Computed values

At the DFT (PBE) level, monoclinic Ti2NbMoS8 [C2/m] (remark: doubtful: it includes the strain energy of another functional's geometry) shows a formation energy from the elements of -1.01 eV/atom.
At the MACE-MPA-0 (machine-learned potential) level, rhombohedral TiWCN [R3m] shows a formation energy from the elements of -0.77 eV/atom.
According to r2SCAN meta-GGA, monoclinic Hf5P5O2 [C2/m] (remark: doubtful: it includes the strain energy of another functional's geometry) has a formation energy from the elements of -1.71 eV/atom.
At the rev-vdW-DF2 level, trigonal HfPd4Te5Se5 [P3m1] shows a formation energy from the elements of -0.39 eV/atom.
At the DFT (PBEsol) level, CoNiSi2As2 [R3m] (remark: doubtful: it includes the strain energy of another functional's geometry) shows a formation energy from the elements of -0.23 eV/atom.
According to DFT (PBE), monoclinic ScBiO3 [Cm] has a formation energy from the elements of -2.23 eV/atom.
At the DFT (PBE) level, monoclinic NaSc2AgO4 [C2/m] shows a formation energy from the elements of -2.50 eV/atom.
According to DFT (PBE), tetragonal GeZrTi2O8 [P-4m2] (remark: doubtful: it includes the strain energy of another functional's geometry) has a formation energy from the elements of -2.56 eV/atom.
According to SevenNet-l3i5 (machine-learned potential), trigonal Pt9Al2Ge [P-3m1] has a formation energy from the elements of -0.56 eV/atom.
At the vdW-DF-C09 level, orthorhombic Ti2Pt2GeSi [Pmn2_1] (remark: doubtful: it includes the strain energy of another functional's geometry) shows a formation energy from the elements of -0.92 eV/atom.
At the DFT (PBE) level, triclinic MgP2Mo2O10 [P1] shows a formation energy from the elements of -2.14 eV/atom.
According to r2SCAN meta-GGA, tetragonal potassium hexabromotellurate has a formation energy from the elements of -1.28 eV/atom.
At the MACE-MPA-0 (machine-learned potential) level, orthorhombic Mg6CdZnSe8 [Cmmm] shows a formation energy from the elements of -1.04 eV/atom.
At the DFT (PBEsol) level, MgMnSeTe [Pm] shows a formation energy from the elements of -0.54 eV/atom.
According to DFT (PBE), Ge2ZrO6 [Immm] has a formation energy from the elements of -1.71 eV/atom.
At the SevenNet-l3i5 (machine-learned potential) level, tetragonal Al4P3As [P-4m2] shows a formation energy from the elements of -0.61 eV/atom.
According to DFT-LDA, an ultrathin sheet of mercuric chloride has a formation energy from the elements of -0.93 eV/atom.
At the vdW-DF-C09 level, hexagonal MgIn2SiO6 [P-6m2] shows a formation energy from the elements of -2.10 eV/atom.
According to r2SCAN meta-GGA, trigonal SnSSe [P3m1] (P3m1 order with 20% unlike pairs) (remark: doubtful: it includes the strain energy of another functional's geometry) has a formation energy from the elements of -0.45 eV/atom.
At the DFT (PBEsol) level, orthorhombic Li2AgCl3 [Immm] shows a formation energy from the elements of -1.37 eV/atom.
At the DFT (PBE) level, monoclinic HfRu2MoO8 [P2/m] (remark: doubtful: it includes the strain energy of another functional's geometry) shows a formation energy from the elements of -1.74 eV/atom.
At the DFT (PBEsol) level, VNbO4 [I-4m2] shows a formation energy from the elements of -2.52 eV/atom.
According to DFT (PBE), cubic RbKPtI6 [F-43m] (remark: doubtful: it includes the strain energy of another functional's geometry) has a formation energy from the elements of -0.89 eV/atom.
According to LAK, monoclinic TiPt3Si4 [Pm] has a formation energy from the elements of -0.55 eV/atom.